DFT results

Crystal, Space group, Case, Method, Remark, Substitutional energy [eV]
Cu2NiTe4Zn, I-42m, "point defect Se(Te), 1 out of 16", SevenNet-0 (machine-learned potential), -, -0.21
CaNi2O5, Pmmn, "point defect Cu(Ni), 1 out of 8", DFT (r2SCAN), -, 1.09
ordered Ga0.875Al0.125As, Cmm2, "point defect C(As) (site 1 of 4), 1 out of 16", DFT-PBEsol, doubtful, 2.33
N2YZr, P4/mmm, "point defect In(Y), 1 out of 8", PET-MAD-S 1.6 (machine-learned potential), -, 4.56
AlSb3Zr5, P6_3/mcm, "point defect Si(Al), 1 out of 4", DFT-PBEsol, -, -1.09
SnSb2Te4, R-3m, "Cr substituting for Sb, 1 in 8", PET-OMat-S (machine-learned potential), doubtful: it includes the strain energy of another functional's geometry, 0.15
Cu2Al3, P-3m1, "Bi substituting for Al (11-fold site), 1 in 18", PET-OMAD-S (machine-learned potential), -, 1.78
Ba2AgIn7, C222, "Sn substituting for In (site 1 of 5), 1 in 21", rMS-RPBEl, doubtful: it includes the strain energy of another functional's geometry, 0.04
In4N3P, Pm, "point defect S(N) (site 2 of 3), 1 out of 12", BEEF-vdW, doubtful: it includes the strain energy of another functional's geometry, -1.24
O4Pb3, Pbam, "point defect Ca(Pb) (site 2 of 2), 1 out of 12", hybrid DFT (HSE06), -, -3.49
BaO8P2Si, C2/m, "point defect Sb(P), 1 out of 8", vdW-DF2, doubtful: it includes the strain energy of another functional's geometry, 5.54
LaTa4O12, Im-3m, "Sb substituting for Ta, 1 in 8", MS-B86bl, doubtful: it includes the strain energy of another functional's geometry, 5.28
Ge11Si, C2, "point defect Sn(Si), 1 out of 4", DFT (r2SCAN), -, 0.23
A15 Mo3Si, Pm-3n, "Sb substituting for Si, 1 in 8", r2SCAN+D3(BJ)-ATM, -, 1.88
Ag3PS4, Pmn2_1, "point defect Cr(P), 1 out of 4", MACE-MPA-0 (machine-learned potential), -, -0.33
AuIr2Ti2, P4/mbm, "point defect Pd(Ir), 1 out of 12", hybrid DFT (HSE06), doubtful: it includes the strain energy of another functional's geometry, 0.32
Cd2S2SeZn, R3, "point defect Te(Se) (next to 4 Cd), 1 out of 4", DFT-PBEsol, -, 0.77
CsRb2Ag3Bi2, R-3m, "Pt substituting for Ag, 1 in 12", vdW-DF-cx, doubtful: it includes the strain energy of another functional's geometry, 0.64
BaNbO3, P6_3/mmc, "point defect Sb(Nb), 1 out of 8", DFT (r2SCAN), -, 4.60
MgZn3S4, Pmm2, "Se substituting for S (next to 2 Mg and 2 Zn), 1 in 16", SevenNet-l3i5 (machine-learned potential), -, 0.36
GaPt2Ti, Pmmn, "point defect Al(Ga), 1 out of 8", r2SCAN+D3(BJ)+SOC, doubtful: it includes the strain energy of another functional's geometry, -0.63
La4BiAs2Se, P2/m, "W substituting for Bi, 1 in 4", DFT (r2SCAN), -, 6.30
Ag2HgSiS2Se2, Fmm2, "Te substituting for S, 1 in 8", DFT-PBEsol, -, 0.66
Cu2Mg3Y3Zn, P31m, "point defect Pd(Cu), 1 out of 6", hybrid DFT (HSE06), doubtful: it includes the strain energy of another functional's geometry, -1.71
Au4InSb, P2/c, "point defect Cd(Au) (site 1 of 2), 1 out of 16", PET-OMat-S (machine-learned potential), -, -0.08
AgInY4, P4/mmm, "point defect Pt(Ag), 1 out of 4", hybrid DFT (HSE06), -, -2.04
AgAu4Cu2Sn5, P3m1, "point defect Zn(Au) (site 2 of 4), 1 out of 12", PET-OMat-S (machine-learned potential), -, 0.54
Al3GaN2P2, P3m1, "point defect In(Ga), 1 out of 4", PET-MAD-S 1.6 (machine-learned potential), -, 0.49
Ag2Al2Se3Te, C2, "point defect S(Te), 1 out of 4", PET-OMat-S+D3(BJ) (machine-learned potential), -, -1.06
GeMn2Ti, Fm-3m, "point defect Mg(Ti), 1 out of 8", PET-OMat-S (machine-learned potential), -, 2.32
O4Sn3, P2_1/c, "point defect Se(Sn) (6-fold site), 1 out of 12", MACE-MPA-0 (machine-learned potential), doubtful: it includes the strain energy of another functional's geometry, 3.88
NbO8Sr6, I4/mmm, "point defect Cl(O) (6-fold site), 1 out of 16", hybrid DFT (HSE06), -, 4.53